First-principles data

C10H8I2N2Pt (C2/c) (at 2 GPa) was studied in HSE06+D3(BJ), where its calculated E_gap equals 2.37 eV. TiAu4 (I4/m) (+2% biaxial strain in the (001) plane) was studied in r2SCAN meta-GGA, where its relative change in the (001) interplanar spacing equals -3.163 %.